Calculated properties

Within r2SCAN + SOC, Fe9 Ti2 Zr1 (space group R-3m, #166) is found to have a magneto-crystalline anisotropy energy density K_MCA of -0.51 MJ/m³, a magnetic anisotropy ΔE of -0.058 meV per magnetic atom and a spin-only saturation magnetization μ₀M_s of 1.27 T. La2BiSb4 (space group P-4m2) was studied in r2SCAN+rVV10, where its volume-normalized absorption cross section of a small nanosphere in water (400–700 nm) equals 16 μm²/μm³ and its volume-normalized absorption cross section of a small nanosphere in water (700–1350 nm) equals 6.8 μm²/μm³. Within DFT-r2SCAN, Bi1 Ga1 O3 (space group Cm, #8) is found to have an electron effective mass mn* (density of states) of 0.39 m₀, an effective density of states in the conduction band at room temperature of 6.2e+18 cm⁻³, an energy of the next conduction band above the lowest one of 2.33 eV, a hole effective mass mp* of 1.1 m₀, a valence-band density-of-states effective mass of 2.2 m₀ and an effective density of states in the valence band at room temperature of 8.3e+19 cm⁻³. Ca8Mg2Au (space group C2/m) was studied in DFT-r2SCAN, where its calculated SOC-corrected band gap equals 0.00 eV. Within r2SCAN+rVV10 shifted to the HSE06 gap, In1 S1 Se1 Y1 (space group R3m, #160) is found to have an ordinary refractive index at 589 nm of 3.14 and an index of refraction for c-polarized light (589 nm) of 3.37. Within DFT-r2SCAN, MgAuAl2 (space group Cmcm) is found to have an average Bader volume of Mg of 6.5 Å³, an average Bader volume of Au of 38.5 Å³ and an average Bader volume of Al of 13.3 Å³. Within DFT-r2SCAN, RbAgF4 (space group I4/mcm) is found to have an electron effective mass mn* (density of states) of 11 m₀, an effective density of states in the conduction band at room temperature of 9.5e+20 cm⁻³, an energy of the next conduction band above the lowest one of 0.00 eV, a hole effective mass mp* of 6.6 m₀, a valence-band density-of-states effective mass of 6.5 m₀ and an effective density of states in the valence band at room temperature of 4.1e+20 cm⁻³. Dy1 In1 Mg1 (space group P-62m, #189) was studied in DFT-r2SCAN, where its shear modulus G equals 44.8 GPa, its Young's modulus E equals 107 GPa, its Poisson coefficient equals 0.20, its volumetric mass density equals 6.63 g/cm³, its bulk modulus of elasticity equals 59.1 GPa and its A^U equals 0.25. Within DFT-r2SCAN, Cr1 La2 O2 Se2 (space group P-1, #2) is found to have a volume of 20.2 Å³ per atom. Cl8 H2 Na1 Os1 (space group C2/m, #12) was studied in r2SCAN+rVV10, where its E_form equals -0.91 eV/atom. Within DFT-r2SCAN, HfZrP (space group Pnma) is found to have an interband ε2 averaged over 800–2500 nm of 31. Bi1 Ga3 In1 (space group C2/m, #12) was studied in DFT-r2SCAN, where its E_form equals 0.10 eV/atom.